| Crystal | Symmetry | Case | Theory | Result |
|---|---|---|---|---|
| RhAl | Pm3̄m, #221 | unsupported Ø 0.81 nm nanowire with [111] axial orientation, made, wire stoichiometry Al₁₀Rh₁₀, 20 atoms in the 1D unit cell | r²SCAN | proportion of bulk bonds up to 3.09 Å long missing from the unrelaxed as-cut structure 31 %; share of atoms with fewer nearest neighbours than in the bulk (ideal cut) 80 % |
| NbP | I4₁md, #109 | unsupported Ø 0.99 nm nanowire with [100] axial orientation, made, wire stoichiometry Nb₈P₈, 16 atoms in the 1D unit cell | r²SCAN | proportion of bulk bonds up to 3.06 Å long missing from the unrelaxed as-cut structure 23 %; share of atoms with fewer nearest neighbours than in the bulk (ideal cut) 62 % |